DFT results

At the r²SCAN level, Zr at the Σ7 (0001) twist boundary in hexagonal close-packed Ru (one solute atom per 1.33 nm²) (remark: this method missed its lab check) shows a segregation energy from a substitutional site in bulk Ru (negative if bound) (most stable site) of -0.63 eV.